crystal  symmetry  case  functional  remark  total magnetic moment per atom [μ_B/atom]  experimental value
NdB6  Pm-3m  (110) slab, 5.8 Å thick film  r²SCAN  -  0.53  -
CoNiBr4  C2/m  two-dimensional structure, 1-layer  rev-vdW-DF2  doubtful: the cells may be in different spin or electronic states, so their differences needn't come from the stated change  0.83  -
CoPtNi  I4mm  (110) slab, 9.3 Å thick film  PBEsol  -  0.95  -
CoB  -  (010) film, about 11 Å thick, with Al for the outermost B  RPBE  -  0.09  -
BiVN2F2  Cmmm  (010) slab, 11.3 Å thick film  LDA  -  0.11  -
CoFe  Cmmm  (100) slab, 8.3 Å thick film  PBE  -  2.23  -
KFe2As2  I4/mmm  (101) slab, 7.1 Å thick film  RPBE  -  0.62  -
NiCu2Al3  -  (10-10)-oriented slab, film thickness ~7 Å, {211}-oriented with respect to the parent cubic axes, Co in place of the outermost Al  PBE  -  0.19  -
CoNiCu  Imm2  -  PBEsol  -  0.74  -
La2Co3  Cmce  (110) slab, 6.4 Å thick film  r²SCAN  -  0.50  -
B31 MnP  -  (001) slab, 8.8 Å thick film  PBE  -  0.91  -
Ba2MnSnO6  P-3m1  -  HSE06  -  0.30  -
Fe3Ni  Fm-3m  -  WC  -  2.16  -
Co2Cu  I4/mmm  (110) slab, 7.2 Å thick film  PBE  -  1.14  -
Ba2MnO3  C2/c  -  HSE03  not the ground state  0.83  -
Fe2CoNi  P4/mmm  (110) slab, 8.2 Å thick film  PBE  -  2.04  -
L21 MnNi2Sb  -  (110) slab, 4.2 Å thick film  PBE  -  1.19  -
FeSb  P63/mmc  (10-10) slab, 10.3 Å thick film  PBE  -  0.83  -
MnZn  Pm-3m  (110) surface, 8.3 Å film  PBE  -  1.55  -
CdI2-type VTe2  -  two-dimensional structure, 4-layer  rev-vdW-DF2  -  0.24  -
CrI2Cl  -  two-dimensional structure  WC  -  0.75  -
L12 Ni3Fe  Pm-3m  (111) surface, 6.0 Å film  vdW-DF-C09  -  1.21  -
Li2CuO2  Immm  (010) surface, 3.7 Å film  PBE  doubtful  0.20  -
bcc Fe  Im-3m  -  optB88-vdW  -  2.10  saturation moment per atom 2.22 μB (ground state)
β-FeB  Pnma  -  optB86b-vdW  -  0.57  saturation moment per atom 0.56 μB (FeB type, bulk magnetic measurements)
Pd2PtNi12  C2/m  -  PBEsol  -  0.58  -
Co3Si  P63/mmc  (0001) slab, 7.9 Å thick film  PBEsol  -  0.88  -
α-Co  -  (10-10) slab, 10.8 Å thick film  PBE  -  1.67  -
TaFe3  Fm-3m  -  PBE  -  1.26  -
CoCu  P4/mmm  -  PBE  -  0.85  -
TiS  -  (11-20)-oriented slab, roughly 11 Å in thickness, outermost S sites occupied by Se  PBEsol  -  0.22  -
CoCu2  C2/m  (100) slab, 6.1 Å thick film  r²SCAN  doubtful: the run may have ended in a false, metastable or unconverged electronic or spin state  0.58  -